Simulation summary

Calculations on a Ni interstitial defect in zinc blende silicon carbide (neutral, 1e20 defects/cm³) with PBEsol (partly with r2SCAN force constants) + T-matrix and Boltzmann transport (remark: the same calculation in r2SCAN missed its lab check) yield a mode-averaged phonon-defect scattering rate at ν = 2 THz of 0.58 ns⁻¹, a mode-averaged phonon-defect scattering rate at ν = 3 THz of 5.3 ns⁻¹, a mode-averaged phonon-defect scattering rate at ν = 4 THz of 58 ns⁻¹, a mode-averaged phonon-defect scattering rate at ν = 6 THz of 130 ns⁻¹, a mode-averaged phonon-defect scattering rate at ν = 8 THz of 73 ns⁻¹ and a mode-averaged phonon-defect scattering rate at ν = 12 THz of 38 ns⁻¹. With r2SCAN + T-matrix and Boltzmann transport, we obtain for Zn substituting for Be in wurtzite beryllium oxide (charge -2, no free-carrier scattering, 1e20 defects/cm³) (remark: this method missed its lab check on dopants that give free carriers; the defect's scattering is probably a little low) a mode-averaged phonon-defect scattering rate at ν = 3 THz of 14 ns⁻¹, a mode-averaged phonon-defect scattering rate at ν = 4 THz of 440 ns⁻¹, a mode-averaged phonon-defect scattering rate at ν = 6 THz of 130 ns⁻¹, a mode-averaged phonon-defect scattering rate at ν = 8 THz of 240 ns⁻¹, a mode-averaged phonon-defect scattering rate at ν = 12 THz of 200 ns⁻¹ and a mode-averaged phonon-defect scattering rate at ν = 16 THz of 260 ns⁻¹. With PBEsol (partly with r2SCAN force constants) + T-matrix and Boltzmann transport, we obtain for Cu on Ga's site in β-Ga2O3 (space group C2/m) (octahedral Ga site, neutral, 2 unpaired electrons, 1e20 defects/cm³) (remark: the same calculation in r2SCAN missed its lab check; leaves out scattering by the defect's spin or reorientation) a mode-averaged phonon-defect scattering rate at ν = 1.5 THz of 0.35 ns⁻¹, a mode-averaged phonon-defect scattering rate at ν = 2 THz of 1.1 ns⁻¹, a mode-averaged phonon-defect scattering rate at ν = 3 THz of 3.9 ns⁻¹, a mode-averaged phonon-defect scattering rate at ν = 4 THz of 20 ns⁻¹ and a mode-averaged phonon-defect scattering rate at ν = 6 THz of 28 ns⁻¹. Calculations on P on Zn's site in ZnInGaO4 (space group R3m) (ordered model, charge +3, no free-carrier scattering, 1e20 defects/cm³) with r2SCAN + T-matrix and Boltzmann transport (remark: this method missed its lab check on dopants that give free carriers; the defect's scattering is probably a little low; the real, disordered material conducts heat much less well) yield a mode-averaged phonon-defect scattering rate at ν = 0.5 THz of 0.15 ns⁻¹, a mode-averaged phonon-defect scattering rate at ν = 1 THz of 2.7 ns⁻¹, a mode-averaged phonon-defect scattering rate at ν = 1.5 THz of 19 ns⁻¹, a mode-averaged phonon-defect scattering rate at ν = 2 THz of 100 ns⁻¹, a mode-averaged phonon-defect scattering rate at ν = 3 THz of 110 ns⁻¹ and a mode-averaged phonon-defect scattering rate at ν = 4 THz of 130 ns⁻¹. Calculations on a Sn substitutional in germanium (neutral, 1e20 defects/cm³) with r2SCAN + T-matrix and Boltzmann transport (remark: this method missed its lab check) yield a mode-averaged phonon-defect scattering rate at ν = 0.5 THz of 0.0065 ns⁻¹, a mode-averaged phonon-defect scattering rate at ν = 1 THz of 0.14 ns⁻¹, a mode-averaged phonon-defect scattering rate at ν = 1.5 THz of 1.8 ns⁻¹, a mode-averaged phonon-defect scattering rate at ν = 2 THz of 37 ns⁻¹, a mode-averaged phonon-defect scattering rate at ν = 3 THz of 21 ns⁻¹ and a mode-averaged phonon-defect scattering rate at ν = 4 THz of 4.2 ns⁻¹. With r2SCAN + T-matrix and Boltzmann transport, we obtain for Bi substituting for As in gallium arsenide (neutral, 1e20 defects/cm³) (remark: this method missed its lab check) a mode-averaged phonon-defect scattering rate at ν = 0.5 THz of 0.050 ns⁻¹, a mode-averaged phonon-defect scattering rate at ν = 1 THz of 1.6 ns⁻¹, a mode-averaged phonon-defect scattering rate at ν = 1.5 THz of 80 ns⁻¹, a mode-averaged phonon-defect scattering rate at ν = 2 THz of 57 ns⁻¹, a mode-averaged phonon-defect scattering rate at ν = 3 THz of 38 ns⁻¹ and a mode-averaged phonon-defect scattering rate at ν = 4 THz of 9.8 ns⁻¹. Calculations on Y on Ga's site in wurtzite GaN (space group P63mc) (neutral, 1e20 defects/cm³) with PBEsol (partly with r2SCAN force constants) + T-matrix and Boltzmann transport (remark: the same calculation in r2SCAN missed its lab check; from a small supercell, whose images affect the defect strongly) yield a mode-averaged phonon-defect scattering rate at ν = 1 THz of 0.20 ns⁻¹, a mode-averaged phonon-defect scattering rate at ν = 1.5 THz of 1.2 ns⁻¹, a mode-averaged phonon-defect scattering rate at ν = 2 THz of 5.1 ns⁻¹, a mode-averaged phonon-defect scattering rate at ν = 3 THz of 99 ns⁻¹, a mode-averaged phonon-defect scattering rate at ν = 4 THz of 71 ns⁻¹ and a mode-averaged phonon-defect scattering rate at ν = 6 THz of 24 ns⁻¹. With r2SCAN + T-matrix and Boltzmann transport, we obtain for Bi on Si's site in zinc-blende GeSi (space group F-43m) (ordered model, charge +1, no free-carrier scattering, 1e20 defects/cm³) (remark: this method missed its lab check on dopants that give free carriers; the real, disordered material conducts heat much less well) a mode-averaged phonon-defect scattering rate at ν = 0.5 THz of 0.071 ns⁻¹, a mode-averaged phonon-defect scattering rate at ν = 1 THz of 2.0 ns⁻¹, a mode-averaged phonon-defect scattering rate at ν = 1.5 THz of 56 ns⁻¹, a mode-averaged phonon-defect scattering rate at ν = 2 THz of 190 ns⁻¹, a mode-averaged phonon-defect scattering rate at ν = 3 THz of 53 ns⁻¹ and a mode-averaged phonon-defect scattering rate at ν = 4 THz of 51 ns⁻¹. Calculations on a H substitutional in diamond (carbon) (charge +1, H relaxed off the site, no free-carrier scattering, 1e20 defects/cm³) with HSE06 (partly with r2SCAN force constants) + T-matrix and Boltzmann transport (remark: the same calculation in r2SCAN missed its lab check on dopants that give free carriers; from a small supercell, whose images affect the defect strongly) yield a mode-averaged phonon-defect scattering rate at ν = 4 THz of 0.58 ns⁻¹, a mode-averaged phonon-defect scattering rate at ν = 6 THz of 3.3 ns⁻¹, a mode-averaged phonon-defect scattering rate at ν = 8 THz of 12 ns⁻¹, a mode-averaged phonon-defect scattering rate at ν = 12 THz of 120 ns⁻¹, a mode-averaged phonon-defect scattering rate at ν = 16 THz of 190 ns⁻¹ and a mode-averaged phonon-defect scattering rate at ν = 24 THz of 130 ns⁻¹. Calculations on Ge substituting for P in zinc blende aluminum phosphide (space group F-43m, #216) (charge -1, no free-carrier scattering, 1e20 defects/cm³) with HSE06 (partly with r2SCAN force constants) + T-matrix and Boltzmann transport (remark: the same calculation in r2SCAN missed its lab check on dopants that give free carriers; the defect's scattering is probably a little low) yield a mode-averaged phonon-defect scattering rate at ν = 1 THz of 0.11 ns⁻¹, a mode-averaged phonon-defect scattering rate at ν = 1.5 THz of 0.78 ns⁻¹, a mode-averaged phonon-defect scattering rate at ν = 2 THz of 4.3 ns⁻¹, a mode-averaged phonon-defect scattering rate at ν = 3 THz of 150 ns⁻¹, a mode-averaged phonon-defect scattering rate at ν = 4 THz of 84 ns⁻¹ and a mode-averaged phonon-defect scattering rate at ν = 6 THz of 66 ns⁻¹. Calculations on Ga substituting for In in bixbyite indium oxide (S6-symmetric In site, neutral, 1e20 defects/cm³) with HSE06 (partly with r2SCAN force constants) + T-matrix and Boltzmann transport (remark: the same calculation in r2SCAN missed its lab check) yield a mode-averaged phonon-defect scattering rate at ν = 0.5 THz of 0.0043 ns⁻¹, a mode-averaged phonon-defect scattering rate at ν = 1 THz of 0.072 ns⁻¹, a mode-averaged phonon-defect scattering rate at ν = 1.5 THz of 0.40 ns⁻¹, a mode-averaged phonon-defect scattering rate at ν = 2 THz of 1.5 ns⁻¹, a mode-averaged phonon-defect scattering rate at ν = 3 THz of 15 ns⁻¹ and a mode-averaged phonon-defect scattering rate at ν = 4 THz of 21 ns⁻¹. With HSE06 (partly with r2SCAN force constants) + T-matrix and Boltzmann transport, we obtain for F substituting for N in indium nitride (charge +2, no free-carrier scattering, 1e20 defects/cm³) (remark: the same calculation in r2SCAN missed its lab check on dopants that give free carriers; the defect's scattering is probably a little low) a mode-averaged phonon-defect scattering rate at ν = 0.5 THz of 0.012 ns⁻¹, a mode-averaged phonon-defect scattering rate at ν = 1 THz of 0.27 ns⁻¹, a mode-averaged phonon-defect scattering rate at ν = 1.5 THz of 2.6 ns⁻¹, a mode-averaged phonon-defect scattering rate at ν = 2 THz of 39 ns⁻¹, a mode-averaged phonon-defect scattering rate at ν = 3 THz of 61 ns⁻¹ and a mode-averaged phonon-defect scattering rate at ν = 4 THz of 52 ns⁻¹. Calculations on a Fe interstitial defect in aluminum arsenide (neutral, 2 unpaired electrons, 1e20 defects/cm³) with HSE06 (partly with r2SCAN force constants) + T-matrix and Boltzmann transport (remark: the same calculation in r2SCAN missed its lab check; leaves out scattering by the defect's spin or reorientation) yield a mode-averaged phonon-defect scattering rate at ν = 0.5 THz of 0.011 ns⁻¹, a mode-averaged phonon-defect scattering rate at ν = 1 THz of 0.22 ns⁻¹, a mode-averaged phonon-defect scattering rate at ν = 1.5 THz of 1.6 ns⁻¹, a mode-averaged phonon-defect scattering rate at ν = 2 THz of 7.3 ns⁻¹, a mode-averaged phonon-defect scattering rate at ν = 3 THz of 33 ns⁻¹ and a mode-averaged phonon-defect scattering rate at ν = 4 THz of 55 ns⁻¹. Calculations on a B interstitial defect in silicon (charge +1, no free-carrier scattering, 1e20 defects/cm³) with r2SCAN + T-matrix and Boltzmann transport (remark: this method missed its lab check on dopants that give free carriers) yield a mode-averaged phonon-defect scattering rate at ν = 1 THz of 0.014 ns⁻¹, a mode-averaged phonon-defect scattering rate at ν = 1.5 THz of 0.091 ns⁻¹, a mode-averaged phonon-defect scattering rate at ν = 2 THz of 0.37 ns⁻¹, a mode-averaged phonon-defect scattering rate at ν = 3 THz of 4.6 ns⁻¹, a mode-averaged phonon-defect scattering rate at ν = 4 THz of 42 ns⁻¹ and a mode-averaged phonon-defect scattering rate at ν = 6 THz of 130 ns⁻¹. With HSE06 (partly with r2SCAN force constants) + T-matrix and Boltzmann transport, we obtain for H substituting for Sb in aluminum antimonide (charge -2, H relaxed off the site, like an interstitial beside a vacancy, no free-carrier scattering, 1e20 defects/cm³) (remark: the same calculation in r2SCAN missed its lab check on dopants that give free carriers; the defect's scattering is probably a little low; from a small supercell, whose images affect the defect strongly; rough, as an atom is too loosely held to be harmonic) a mode-averaged phonon-defect scattering rate at ν = 0.5 THz of 21 ns⁻¹, a mode-averaged phonon-defect scattering rate at ν = 1 THz of 110 ns⁻¹, a mode-averaged phonon-defect scattering rate at ν = 1.5 THz of 100 ns⁻¹, a mode-averaged phonon-defect scattering rate at ν = 2 THz of 96 ns⁻¹ and a mode-averaged phonon-defect scattering rate at ν = 3 THz of 110 ns⁻¹. Calculations on an Al interstitial defect in beta-silicon nitride (space group P6_3/m, #176) (charge +3, no free-carrier scattering, 1e20 defects/cm³) with r2SCAN + T-matrix and Boltzmann transport (remark: this method missed its lab check on dopants that give free carriers; the defect's scattering is probably a little low; this method makes the pure crystal's conductivity far too high) yield a mode-averaged phonon-defect scattering rate at ν = 2 THz of 0.52 ns⁻¹, a mode-averaged phonon-defect scattering rate at ν = 3 THz of 5.9 ns⁻¹, a mode-averaged phonon-defect scattering rate at ν = 4 THz of 130 ns⁻¹, a mode-averaged phonon-defect scattering rate at ν = 6 THz of 77 ns⁻¹, a mode-averaged phonon-defect scattering rate at ν = 8 THz of 93 ns⁻¹ and a mode-averaged phonon-defect scattering rate at ν = 12 THz of 65 ns⁻¹. Calculations on Ba substituting for Al in aluminum nitride (charge -1, no free-carrier scattering, 1e20 defects/cm³) with r2SCAN + T-matrix and Boltzmann transport (remark: this method missed its lab check on dopants that give free carriers; the defect's scattering is probably a little low) yield a mode-averaged phonon-defect scattering rate at ν = 2 THz of 22 ns⁻¹, a mode-averaged phonon-defect scattering rate at ν = 3 THz of 370 ns⁻¹, a mode-averaged phonon-defect scattering rate at ν = 4 THz of 150 ns⁻¹, a mode-averaged phonon-defect scattering rate at ν = 6 THz of 84 ns⁻¹, a mode-averaged phonon-defect scattering rate at ν = 8 THz of 120 ns⁻¹ and a mode-averaged phonon-defect scattering rate at ν = 12 THz of 140 ns⁻¹. With r2SCAN + T-matrix and Boltzmann transport, we obtain for Bi substituting for In in indium phosphide (neutral, 1e20 defects/cm³) (remark: this method missed its lab check) a mode-averaged phonon-defect scattering rate at ν = 0.5 THz of 0.32 ns⁻¹, a mode-averaged phonon-defect scattering rate at ν = 1 THz of 11 ns⁻¹, a mode-averaged phonon-defect scattering rate at ν = 1.5 THz of 160 ns⁻¹, a mode-averaged phonon-defect scattering rate at ν = 2 THz of 55 ns⁻¹ and a mode-averaged phonon-defect scattering rate at ν = 3 THz of 28 ns⁻¹. With r2SCAN + T-matrix and Boltzmann transport, we obtain for a Cu interstitial defect in indium arsenide (charge +1, no free-carrier scattering, 1e20 defects/cm³) (remark: this method missed its lab check on dopants that give free carriers; the defect's scattering is probably a little low; the host's gap nearly or wholly closes in this functional) a mode-averaged phonon-defect scattering rate at ν = 0.5 THz of 0.054 ns⁻¹, a mode-averaged phonon-defect scattering rate at ν = 1 THz of 3.3 ns⁻¹, a mode-averaged phonon-defect scattering rate at ν = 1.5 THz of 43 ns⁻¹ and a mode-averaged phonon-defect scattering rate at ν = 2 THz of 45 ns⁻¹. With HSE06 (partly with r2SCAN force constants) + T-matrix and Boltzmann transport, we obtain for La substituting for Ga in gallium phosphide (neutral, 1e20 defects/cm³) (remark: the same calculation in r2SCAN missed its lab check; from a small supercell, whose images affect the defect strongly) a mode-averaged phonon-defect scattering rate at ν = 0.5 THz of 0.21 ns⁻¹, a mode-averaged phonon-defect scattering rate at ν = 1 THz of 36 ns⁻¹, a mode-averaged phonon-defect scattering rate at ν = 1.5 THz of 33 ns⁻¹, a mode-averaged phonon-defect scattering rate at ν = 2 THz of 36 ns⁻¹ and a mode-averaged phonon-defect scattering rate at ν = 3 THz of 78 ns⁻¹. Calculations on V on Mg's site in MgO (space group Fm-3m) (neutral, 3 unpaired electrons, 1e20 defects/cm³) with HSE06 (partly with r2SCAN force constants) + T-matrix and Boltzmann transport (remark: the same calculation in r2SCAN missed its lab check; leaves out scattering by the defect's spin or reorientation) yield a mode-averaged phonon-defect scattering rate at ν = 2 THz of 0.19 ns⁻¹, a mode-averaged phonon-defect scattering rate at ν = 3 THz of 0.87 ns⁻¹, a mode-averaged phonon-defect scattering rate at ν = 4 THz of 2.6 ns⁻¹, a mode-averaged phonon-defect scattering rate at ν = 6 THz of 15 ns⁻¹, a mode-averaged phonon-defect scattering rate at ν = 8 THz of 42 ns⁻¹ and a mode-averaged phonon-defect scattering rate at ν = 12 THz of 46 ns⁻¹. Calculations on C substituting for B in cubic boron arsenide (space group F-43m, #216) (neutral, 1 unpaired electron, 1e20 defects/cm³) with PBEsol (partly with r2SCAN force constants) + T-matrix and Boltzmann transport (remark: the same calculation in r2SCAN missed its lab check; leaves out scattering by the defect's spin or reorientation; rough, as its electronic state depends on the k-points; sensitive to a small gap between the defect's levels) yield a mode-averaged phonon-defect scattering rate at ν = 1.5 THz of 0.16 ns⁻¹, a mode-averaged phonon-defect scattering rate at ν = 2 THz of 0.57 ns⁻¹, a mode-averaged phonon-defect scattering rate at ν = 3 THz of 3.9 ns⁻¹, a mode-averaged phonon-defect scattering rate at ν = 4 THz of 19 ns⁻¹, a mode-averaged phonon-defect scattering rate at ν = 6 THz of 26 ns⁻¹ and a mode-averaged phonon-defect scattering rate at ν = 8 THz of 29 ns⁻¹. With PBEsol (partly with r2SCAN force constants) + T-matrix and Boltzmann transport, we obtain for F on O's site in wurtzite ZnO (space group P63mc) (charge +1, no free-carrier scattering, 1e20 defects/cm³) (remark: the same calculation in r2SCAN missed its lab check on dopants that give free carriers; the defect's scattering is probably a little low) a mode-averaged phonon-defect scattering rate at ν = 1.5 THz of 0.64 ns⁻¹, a mode-averaged phonon-defect scattering rate at ν = 2 THz of 3.9 ns⁻¹, a mode-averaged phonon-defect scattering rate at ν = 3 THz of 31 ns⁻¹ and a mode-averaged phonon-defect scattering rate at ν = 4 THz of 23 ns⁻¹. With PBEsol (partly with r2SCAN force constants) + T-matrix and Boltzmann transport, we obtain for S substituting for O in α-alumina (neutral, 1e20 defects/cm³) (remark: the same calculation in r2SCAN missed its lab check) a mode-averaged phonon-defect scattering rate at ν = 2 THz of 0.33 ns⁻¹, a mode-averaged phonon-defect scattering rate at ν = 3 THz of 2.0 ns⁻¹, a mode-averaged phonon-defect scattering rate at ν = 4 THz of 8.0 ns⁻¹, a mode-averaged phonon-defect scattering rate at ν = 6 THz of 130 ns⁻¹, a mode-averaged phonon-defect scattering rate at ν = 8 THz of 150 ns⁻¹ and a mode-averaged phonon-defect scattering rate at ν = 12 THz of 160 ns⁻¹. With r2SCAN + T-matrix and Boltzmann transport, we obtain for Be substituting for B in zinc blende boron phosphide (space group F-43m, #216) (charge -1, no free-carrier scattering, 1e20 defects/cm³) (remark: this method missed its lab check on dopants that give free carriers) a mode-averaged phonon-defect scattering rate at ν = 1.5 THz of 0.014 ns⁻¹, a mode-averaged phonon-defect scattering rate at ν = 2 THz of 0.044 ns⁻¹, a mode-averaged phonon-defect scattering rate at ν = 3 THz of 0.24 ns⁻¹, a mode-averaged phonon-defect scattering rate at ν = 4 THz of 0.82 ns⁻¹, a mode-averaged phonon-defect scattering rate at ν = 6 THz of 7.3 ns⁻¹ and a mode-averaged phonon-defect scattering rate at ν = 8 THz of 42 ns⁻¹. Calculations on Sc substituting for Sn in rutile tin dioxide (charge -1, no free-carrier scattering, 1e20 defects/cm³) with HSE06 (partly with r2SCAN force constants) + T-matrix and Boltzmann transport (remark: the same calculation in r2SCAN missed its lab check on dopants that give free carriers; the defect's scattering is probably a little low) yield a mode-averaged phonon-defect scattering rate at ν = 1.5 THz of 0.34 ns⁻¹, a mode-averaged phonon-defect scattering rate at ν = 2 THz of 1.0 ns⁻¹, a mode-averaged phonon-defect scattering rate at ν = 3 THz of 5.8 ns⁻¹, a mode-averaged phonon-defect scattering rate at ν = 4 THz of 25 ns⁻¹, a mode-averaged phonon-defect scattering rate at ν = 6 THz of 45 ns⁻¹ and a mode-averaged phonon-defect scattering rate at ν = 8 THz of 43 ns⁻¹.